Q: What does r²SCAN+U+rVV10 give for LiMnRuCl6 (P312)?
A: The heat of formation is -1.3 eV/atom.

Task: estimate the r2SCAN result for batisite (Na₂BaTi₂Si₄O₁₄) (Ima2).
Answer: heat of formation -3.1 eV/atom

Q: What does PBE give for intermetallic Cs₃Tl₂In (C2/m)?
A: The heat of formation is -0.1 eV/atom.

Task: estimate the rev-vdW-DF2 result for dicesium selenide (P4/mmm).
Answer: heat of formation -1.1 eV/atom

Task: estimate the PBE result for gallium(III) phosphite (P1).
Answer: heat of formation -1.6 eV/atom

Q: What does r²SCAN+U give for the cesium manganese bromide Cs₄Mn₃Br₁₂ (R3̄m)?
A: The heat of formation is -1.5 eV/atom.

Q: What does r2SCAN give for intermetallic MgPb₅ (R3̄c)?
A: The heat of formation is 0.0 eV/atom.

Q: What does r2SCAN give for the sodium gold hydride Na₂AuH₃ (Immm)?
A: The heat of formation is -0.2 eV/atom.

Task: estimate the r²SCAN+U result for the potassium cobalt oxide K₂CoO₃ (Cmcm).
Answer: heat of formation -1.4 eV/atom

Task: estimate the r2SCAN result for intermetallic Ti₂Rh₂In (P4/mbm).
Answer: heat of formation -0.7 eV/atom

Task: estimate the r²SCAN+rVV10 result for CuBr2 (C2/m).
Answer: heat of formation -0.4 eV/atom
As measured, it has a formation enthalpy of -139 kJ/mol, or -0.48 eV/atom (298 K).

Q: What does r²SCANh give for ZnHfTeO₆ (P321)?
A: The heat of formation is -2.1 eV/atom.

Q: What does r²SCAN+rVV10 give for the thallium barium telluride Tl₄BaTe₃ (R3̄m)?
A: The heat of formation is -0.8 eV/atom.

Q: What does r2SCAN give for the strontium iron oxide Sr₃Fe₂O₈ (R3̄m)?
A: The heat of formation is -2.2 eV/atom.

Q: What does r2SCAN give for NpFe4Al8 (I4/mmm)?
A: The heat of formation is -0.3 eV/atom.

Q: What does HSE06 give for the strontium chromium ruthenium oxide Sr₂CrRuO₆ (R3̄)?
A: The heat of formation is -2.2 eV/atom.

Task: estimate the PBE result for the thallium nickel selenide TlNi₂Se₃ (P3̄m1).
Answer: heat of formation -0.3 eV/atom

Task: estimate the PBE result for CsPt2Se3 (R-3m).
Answer: heat of formation -0.7 eV/atom

Q: What does r2SCAN give for the strontium calcium rhenium carbide SrCaReC₂ (Pnma)?
A: The heat of formation is -0.1 eV/atom.

Task: estimate the r2SCAN result for HfTaC2 (R-3m).
Answer: heat of formation -0.9 eV/atom

Q: What does r2SCAN give for the cobalt beryllium silicide Co₂Be₇Si₂ (P3m1)?
A: The heat of formation is -0.2 eV/atom.

Task: estimate the r2SCAN result for the yttrium palladium silicide YPd₃Si₂ (Imma).
Answer: heat of formation -0.8 eV/atom

Task: estimate the r²SCAN+rVV10 result for BaGdAuSe3 (Cmcm).
Answer: heat of formation -1.7 eV/atom

Task: estimate the r²SCANh result for the lithium strontium niobium sulfide LiSrNbS₄ (I4̄).
Answer: heat of formation -1.6 eV/atom